## Si, Se-As pair (Se_Si–As_Si), charge 0, spin 1/2, about C3v symmetry, nucleus: Si with 4 Si at 2.35 to 2.36 Å, 3.86 Å from the atom with the most spin, mean of 3 alike
PBEsol on HSE06 geometries results
remark: probably depends on the cell's size
site spin magnetisation (Voronoi-cell integration): 0.009 electrons

## sinoite (Si2N2O), F-Al pair (F_O–Al_Si), charge -1, spin 1/2, about C1 symmetry, nucleus: F with 1 Al at 1.84 Å and 1 Si at 1.93 Å, part of the defect, 1.93 Å from the atom with the most spin
PBEsol on HSE06 geometries results
remark: this charge is never the stable one
site spin magnetisation (Voronoi-cell integration): 0.154 electrons

## hexagonal La2O3 (P-3m1, No. 164), substitutional Co impurity at the La site, charge +3, spin 5/2, about Cs symmetry, nucleus: Co with 4 O at 1.79 to 1.83 Å, part of the defect and with the most spin
r²SCAN on HSE06 geometries results
remark: a lower, rearranged state exists
site spin magnetisation (Voronoi-cell integration): 3.143 electrons

## α-quartz SiO2 (P3221, No. 154), Sn-Ge pair (Sn_Si–Ge_Si), charge -1, spin 1/2, about C1 symmetry, nucleus: Sn with 4 O at 1.97 to 2.08 Å, part of the defect and with the most spin
HSE results
remark: a lower, rearranged state exists
site spin magnetisation (Voronoi-cell integration): 0.411 electrons
Ns↑ − Ns↓ in the atom's PAW sphere: 0.270 electrons
spin-up minus spin-down p occupation in the atom's PAW sphere: 0.074 electrons
d-orbital spin population in the atom's PAW sphere: 0.020 electrons
f-projected spin magnetization within the atom's PAW sphere: 0.013 electrons

## HfSiO4 (I41/amd), Al on Si's site next to F on O's site, charge -1, spin 1/2, about Cs symmetry, nucleus: Hf with 7 O at 2.14 to 2.32 Å and 1 F at 2.23 Å, with the most spin
HSE results
remark: this charge is never the stable one
site spin magnetisation (Voronoi-cell integration): 0.672 electrons
Ns↑ − Ns↓ in the atom's PAW sphere: 0.002 electrons
spin-up minus spin-down p occupation in the atom's PAW sphere: 0.004 electrons
d-orbital spin population in the atom's PAW sphere: 0.660 electrons

## HfZrO4 (Pc), C on O's site next to Y on Zr's site, polar orthorhombic phase, Hf and Zr in alternate (001) planes, charge 0, spin 1/2, on the O site with 2 Hf and 1 Zr at a mean 2.11 Å, about C1 symmetry, nucleus: Hf with 6 O at 2.09 to 2.38 Å and 1 C at 2.21 Å, 2.21 Å from the atom with the most spin
DD-PBE0 on HSE06 geometries results
remark: this charge is never the stable one
site spin magnetisation (Voronoi-cell integration): 0.064 electrons

## baddeleyite (ZrO2), substitutional Co impurity at the Zr site, charge +1, spin 2, about C1 symmetry, nucleus: Co with 6 O at 1.73 to 2.19 Å, part of the defect and with the most spin
PBEsol on HSE06 geometries results
remark: a lower, rearranged state exists; the ground state is unsure; another electronic state than HSE06's
site spin magnetisation (Voronoi-cell integration): 2.246 electrons

## monoclinic HfO2 (P21/c), Nb on Hf's site next to Sr on Hf's site, charge -2, spin 1/2, about C1 symmetry, nucleus: Hf with 7 O at 2.04 to 2.25 Å, 3.55 Å from the atom with the most spin
HSE results
site spin magnetisation (Voronoi-cell integration): 0.001 electrons
d-orbital spin population in the atom's PAW sphere: 0.001 electrons

## 4H-SiC, Ge-B pair (Ge_Si–B_C), 4H polytype, charge +1, spin 1, on the hexagonal site of Si and the quasi-cubic site of C, about C1 symmetry, nucleus: Ge with 3 C at 1.94 to 1.96 Å and 1 B at 2.04 Å, part of the defect, 2.04 Å from the atom with the most spin
r²SCAN on HSE06 geometries results
remark: the ground state is unsure
site spin magnetisation (Voronoi-cell integration): 0.072 electrons

## cubic diamond (C), C-Si pair (C_i–Si_C), charge +1, spin 1/2, about Cs symmetry, nucleus: C with 4 C at 1.51 to 1.55 Å, 2.3 Å from the atom with the most spin, mean of 2 alike
r²SCAN on HSE06 geometries results
site spin magnetisation (Voronoi-cell integration): 0.035 electrons

## bixbyite In2O3 (Ia-3, No. 206), Zn-Mg pair (Zn_In–Mg_In), charge -1, spin 1/2, on the In site with 6 O at a mean 2.18 Å and the In site with 6 O at a mean 2.19 Å, about C1 symmetry, nucleus: In with 6 O at 2.13 to 2.25 Å, 4.8 Å from the atom with the most spin
PBEsol on HSE06 geometries results
remark: this charge is never the stable one
site spin magnetisation (Voronoi-cell integration): 0.002 electrons

## β-Ga2O3, substitutional Li impurity at the Ga site, charge -1, spin 1/2, on the Ga site with 4 O at a mean 1.84 Å, about Cs symmetry, nucleus: Ga with 4 O at 1.78 to 1.88 Å, 3.48 Å from the atom with the most spin, mean of 2 alike
PBEsol on HSE06 geometries results
site spin magnetisation (Voronoi-cell integration): 0.000 electrons

## cubic Y2O3 (Ia-3), Cu on Y's site, charge 0, spin 1, on the Y site with 6 O at a mean 2.28 Å, about S6 symmetry, nucleus: Y with 6 O at 2.25 to 2.32 Å, 3.44 Å from the atom with the most spin, mean of 6 alike
HSE results
site spin magnetisation (Voronoi-cell integration): -0.002 electrons
Ns↑ − Ns↓ in the atom's PAW sphere: -0.001 electrons
d-orbital spin population in the atom's PAW sphere: -0.003 electrons

## zinc-blende GaAs (F-43m), Te on As's site next to a vacancy of Ga, charge -1, spin 1/2, about Cs symmetry, nucleus: Ga with 4 As at 2.44 to 2.49 Å, 5.95 Å from the atom with the most spin, mean of 2 alike
DD-PBE0 on HSE06 geometries results
remark: sensitive to the k-mesh
site spin magnetisation (Voronoi-cell integration): 0.018 electrons

## rutile SnO2 (P42/mnm), Mn on Sn's site, charge 0, spin 3/2, about D2h symmetry, nucleus: Sn with 6 O at 2.05 to 2.08 Å, 3.15 Å from the atom with the most spin, mean of 2 alike
DD-PBE0 on HSE06 geometries results
site spin magnetisation (Voronoi-cell integration): 0.006 electrons

## β-Si3N4 (P63/m), Hf on Si's site next to a vacancy of N, charge -2, spin 1/2, on the N site with 3 Si at a mean 1.74 Å, about Cs symmetry, nucleus: Si with 4 N at 1.68 to 1.76 Å, 3.06 Å from the atom with the most spin
r²SCAN on HSE06 geometries results
site spin magnetisation (Voronoi-cell integration): 0.058 electrons